| Formula | Space group | Method | Result |
|---|---|---|---|
| tetragonal Sc5Ge2As | I4/mcm, no. 140 | r2SCAN meta-GGA | electric field gradient (EFG) Vzz at germanium nuclei 7.13 ×10²¹ V/m²; EFG asymmetry parameter η at the Ge site 0.53; absolute value of the nuclear quadrupole coupling constant of germanium 33.8 MHz; highest Ge NQR frequency 5.50 MHz; electric field gradient (EFG) Vzz at arsenic nuclei 1.88 ×10²¹ V/m²; EFG asymmetry parameter η at the As site 0.00 |
| LaAcCuO4 | I4mm | r2SCAN+U | E_f -2.91 eV per atom |